DFT results

| Crystal | Space group | Case | Theory | Remark | E_surf [J/m²] |
|---|---|---|---|---|---|
| (001)-oriented tellurium surface | Pm-3m | slab thickness = 16.0 Å | LDA | doubtful: it includes the strain energy of another functional's geometry | 0.31 |
| (0001)-oriented ilmenite-type zinc metatitanate surface | - | slab thickness = 4.7 Å | GGA-PBE | - | 0.53 |
| Co3Ge2 | P-6m2 | (11-20) surface, 3.9 Å film | GGA-PBE | doubtful: it includes the strain energy of another functional's geometry | 1.23 |
| (110)-oriented B1 lanthanum monoarsenide surface | - | slab thickness = 10.9 Å | PBE+D3(BJ) | - | 1.43 |